Simulation summary

corundum (aluminum(III) oxide), Al-site Ru, charge +2, spin 3/2, about C3 symmetry, nucleus: O with 1 Ru at 1.89 Å and 3 Al at 1.91 to 2.06 Å, 1.89 Å from the atom with the most spin, mean of 3 alike by HSE06 hybrid DFT → net p spin on the atom (in its PAW sphere) 0.139 electrons